First-principles data

r2SCAN gives RuO2 (P42/mnm) (rutile-type structure, in shear on (001) along [010], other stresses relaxed) a volume change (at 35.9% shear strain) of -6.7 %, a volume change (at 36.8% shear strain) of -7.7 % and a volume change (at 38.5% shear strain) of -13.9 %. PBEsol predicts that elemental iron (Im-3m) (tensile loading in the [110] direction, uniaxial stress state) has a volume change (at 1% tensile strain) of 0.4 %, a volume change (at 2.5% tensile strain) of 1.2 %, a volume change (at 5% tensile strain) of 2.6 %, a volume change (at 7.5% tensile strain) of 4.1 %, a volume change (at 10% tensile strain) of 5.7 % and a volume change (at 12.5% tensile strain) of 7.4 %. r2SCAN gives Re (P63/mmc) (in tension along [2-1-10], other stresses relaxed) (remark: in r2SCAN the structure is unstable, or nearly so, even before it's strained; the structure may change to another form before the highest stress) a volume change (at 15.6% tensile strain) of 3.1 %, a volume change (at 16.2% tensile strain) of 3.1 % and a volume change (at 17.5% tensile strain) of 3.0 %. r2SCAN predicts that an ordered substitutional alloy with Be occupying 1/16 of the Ge sites in germanium (Fd-3m) (cell formula Ge15Be, SG F-43m, charge 0, shear plane (111), shear direction [11-2], other σij = 0) has a volume change (at 42% shear strain) of -4.0 %. r2SCAN predicts that trisilicon tetranitride (P31c) (α-Si3N4 structure type, [10-10] uniaxial tensile loading, transverse and shear stresses relaxed) has a volume change (at 1% tensile strain) of 0.5 %, a volume change (at 2.5% tensile strain) of 1.3 %, a volume change (at 5% tensile strain) of 2.7 %, a volume change (at 7.5% tensile strain) of 4.2 %, a volume change (at 10% tensile strain) of 5.7 % and a volume change (at 12.5% tensile strain) of 7.3 %. r2SCAN predicts that barium difluoride (Fm-3m) (CaF2-type, under pure shear stress on (001) along [110]) has a volume change (at 21% shear strain) of 0.2 %. r2SCAN gives trimolybdenum silicide (Pm-3n) (Cr3Si prototype, fully relaxed shear in the (011)[100] slip system) (remark: past the first instability in r2SCAN) a volume change (at 28% shear strain) of 3.0 %, a volume change (at 29.7% shear strain) of 3.3 %, a volume change (at 31.5% shear strain) of 3.7 % and a volume change (at 35% shear strain) of 4.5 %. r2SCAN gives columbium carbide (Fm-3m) (tensile loading in the [100] direction, uniaxial stress state) a volume change (at 1% tensile strain) of 0.7 %, a volume change (at 2.5% tensile strain) of 1.7 % and a volume change (at 5% tensile strain) of 3.5 %. PBEsol predicts that nickel (Fm-3m) (shear plane (111), shear direction [-1-12], remaining stresses zero) has a volume change (at 1.4% shear strain) of 0.0 %, a volume change (at 3.5% shear strain) of 0.1 %, a volume change (at 7% shear strain) of 0.2 %, a volume change (at 10.5% shear strain) of 0.5 % and a volume change (at 14% shear strain) of 0.8 %. r2SCAN predicts that copper dialuminide (I4/mcm) (C16-type structure, tensile axis [110], uniaxial stress state) (remark: the structure may change to another form before the highest stress; past the first instability in r2SCAN) has a volume change (at 15% tensile strain) of 7.1 %, a volume change (at 17.5% tensile strain) of 8.1 %, a volume change (at 20% tensile strain) of 9.2 %, a volume change (at 22.5% tensile strain) of 10.6 %, a volume change (at 25% tensile strain) of 11.7 % and a volume change (at 26.2% tensile strain) of 12.2 %. r2SCAN gives an ordered substitutional alloy with Cu occupying 1/16 of the W sites in wolfram (Im-3m) (charge-neutral W15Cu cell with Pm-3m symmetry, uniaxial tensile loading along [100], all other stress components relaxed to zero) a volume change (at 1% tensile strain) of 0.4 %, a volume change (at 2.5% tensile strain) of 1.0 %, a volume change (at 5% tensile strain) of 2.0 %, a volume change (at 7.5% tensile strain) of 2.9 %, a volume change (at 10% tensile strain) of 3.5 % and a volume change (at 12.5% tensile strain) of 3.8 %. r2SCAN predicts that elemental ruthenium (Fm-3m) (tensile axis [100], superimposed isotropic tension held at 2 GPa, remaining stresses relaxed, with the hydrostatically expanded crystal as the stress and strain reference) (remark: past the first instability in r2SCAN) has a volume change (at 7.5% tensile strain) of 3.1 %, a volume change (at 10% tensile strain) of 4.4 %, a volume change (at 12.5% tensile strain) of 5.7 %, a volume change (at 15% tensile strain) of 7.1 %, a volume change (at 17.5% tensile strain) of 8.4 % and a volume change (at 20% tensile strain) of 9.7 %. r2SCAN gives ZrO2 (P42/nmc) (tetragonal structure, in tension along [100], other stresses relaxed) (remark: past the first instability in r2SCAN) a volume change (at 32.5% tensile strain) of 28.2 %, a volume change (at 35% tensile strain) of 30.3 %, a volume change (at 37.5% tensile strain) of 32.6 % and a volume change (at 40% tensile strain) of 34.7 %. r2SCAN gives carborundum (F-43m) (one-dimensional strain normal to (110), laterally clamped) a volume change (at 1.2% tensile strain) of 1.2 %, a volume change (at 3% tensile strain) of 3.0 %, a volume change (at 6% tensile strain) of 6.0 %, a volume change (at 9% tensile strain) of 9.0 %, a volume change (at 12% tensile strain) of 12.0 % and a volume change (at 15% tensile strain) of 15.0 %. r2SCAN predicts that tantalum trialuminide (I4/mmm) (D0₂₂ structure, uniaxial strain normal to (100), lateral dimensions fixed) has a volume change (at 1.2% tensile strain) of 1.2 %, a volume change (at 3% tensile strain) of 3.0 %, a volume change (at 6% tensile strain) of 6.0 %, a volume change (at 9% tensile strain) of 9.0 %, a volume change (at 12% tensile strain) of 12.0 % and a volume change (at 15% tensile strain) of 15.0 %. r2SCAN gives PtSi (Pnma) (MnP-type structure, axes b < a < c, in shear on (010) along [001], other stresses relaxed) (remark: in r2SCAN the structure is unstable, or nearly so, even before it's strained) a volume change (at 1.4% shear strain) of 0.0 %, a volume change (at 3.5% shear strain) of 0.0 %, a volume change (at 7% shear strain) of 0.2 %, a volume change (at 10.5% shear strain) of 0.4 %, a volume change (at 14% shear strain) of 0.9 % and a volume change (at 17.5% shear strain) of 1.6 %.